TM gives Al₂Cu₂Hf₂IrPt (P4̄m2, no. 115) a calculated E_gap of 0.00 eV.
PET-OMat-S (machine-learned potential) gives wurtzite BN (-1.2% uniaxial deformation along [11̄00]) an energy relative to the unstrained structure of 2.393 meV atom⁻¹ and a stress along the uniaxial loading direction (positive for tension) of -10.84 GPa.
PBEsol gives LiCu2Rh3S6 (R-3) a V/N of 14.7 A^3/atom.
PBEsol predicts that Cd₃HgMg₂S₃Te₃ (P31m, no. 157) has a ΔE_f of -0.58 eV/atom.
TM predicts that GeS₄Si₃Ta₄ (I4̄2m, no. 121) (remark: doubtful: it includes the strain energy of another functional's geometry) has a ΔE_f of -0.70 eV/atom.
PET-OMat-S (machine-learned potential) predicts that In₂MgSc₃ (P4/mmm, no. 123) has a V/N of 22.7 A^3/atom.
PET-MAD-S 1.6 (machine-learned potential) predicts that HgInPTe (R3m, no. 160) ((101̄0)-plane biaxial strain: +3%) has an energy relative to the unstrained structure of 15.62 meV atom⁻¹ and a mean in-plane stress σ_∥ (positive = tensile) of 2.683 GPa.
HSE06 gives CaGe (Cmcm, no. 63) a density of states within about 0.2 eV of the Fermi energy of 0.297 states/eV per atom.
PBEsol predicts that Ba₂Br₃H₃O₃Sr (R3, no. 146) (+1% uniaxial deformation along [112̄0]) has a V/N of 20.5 A^3/atom.
PET-OMAD-S (machine-learned potential) predicts that InN₃ScY (P3m1, no. 156) (remark: without LO-TO splitting) has a highest-frequency Γ mode without LO–TO splitting of 599 cm⁻¹.
r2SCAN gives LaO₆Ra₂Sb (R3̄, no. 148) (remark: doubtful) a second-order elastic constant C13 of 93.95 GPa, a second-order elastic constant C33 of 197.2 GPa, a second-order elastic constant C44 of 73.94 GPa, a polycrystalline Poisson's ratio ν (Hill average) of 0.289, a longitudinal sound speed in the polycrystalline material of 5.139 km s⁻¹ and a transverse sound velocity v_t of the polycrystalline aggregate of 2.801 km s⁻¹.
r2SCAN predicts that CuGaTa₄ (I422, no. 97) (remark: without LO-TO splitting) has a highest-frequency Γ mode without LO–TO splitting of 279 cm⁻¹.
mBEEF predicts that BaCoLaSe₄ (I4mm, no. 107) has a density of states within about 0.2 eV of the Fermi energy of 0.276 states/eV per atom.
SevenNet-l3i5 (machine-learned potential) gives Mn2GeTe4 (I-42m) (remark: doubtful: it relaxed to a cell whose proportions differ from the given one's by over 8%) a V/N of 33.5 A^3/atom.
r2SCAN+D4 predicts that ordered Rb₀.₅Na₀.₅H (Amm2, no. 38) has a mean electronic dielectric constant ε_∞ of 2.819 and a n_avg (long-wavelength limit, mean over directions) of 1.679.
r2SCAN predicts that FeMn₅ (P6̄2m, no. 189) (+1.12% shear deformation between [112̄0] and [11̄00]) has a calculated E_gap of 0.00 eV.
r2SCAN predicts that Sb₂Sc₃Se (P3̄m1, no. 164) (keeping the Y₃Sb₂Se lattice) has a density of states within about 0.2 eV of the Fermi energy of 0.495 states/eV per atom, a Drude ħω_p (rms average over x, y and z) of 3.221 eV, a free-carrier plasma energy in the ab plane of 3.281 eV, an ω_p ∥ c of 3.097 eV, an orientationally averaged ρλ figure of merit of 23.53 10⁻¹⁶ Ω m² and an in-plane ρλ product of 22.69 10⁻¹⁶ Ω m².
GFN1-xTB (tight binding) gives As₂B₅P₃ (R3m, no. 160) a V/N of 12.4 A^3/atom.
PBEsol gives AgCs₄I₃ (Cmmm, no. 65) (at 8 GPa) a wavenumber of the lowest-lying optical phonon at the Brillouin zone centre (negative if imaginary) of -48.02 cm⁻¹.
r2SCAN predicts that Al₃AsInP₃ (Pm, no. 6) (keeping the GaAl₃P₃As lattice) has a wavenumber of the lowest-lying optical phonon at the Brillouin zone centre (negative if imaginary) of 57.88 cm⁻¹.
PET-OMat-S+D3(BJ) (machine-learned potential) gives AgInSe₄Zn₂ (I4̄2m, no. 121) ((001)-plane biaxial strain: -4.5%) an energy relative to the unstrained structure of 17.79 meV atom⁻¹ and a mean in-plane stress σ_∥ (positive = tensile) of -2.631 GPa.
PBEsol gives 27R-CSi (+1% uniaxial deformation along [0001]) an energy relative to the unstrained structure of 1.699 meV atom⁻¹ and a stress along the uniaxial loading direction (positive for tension) of 5.245 GPa.
r2SCAN+D3(BJ)-ATM predicts that BrF₆Rb (R3̄m, no. 166) ((101̄0) in-plane biaxial strain of +3%, no out-of-plane cell relaxation) has a calculated minimum direct band gap of 4.282 eV.
r2SCAN gives Ba₂O₇Ta₂ (Imma, no. 74) (remark: without LO-TO splitting) a highest-frequency Γ mode without LO–TO splitting of 847 cm⁻¹.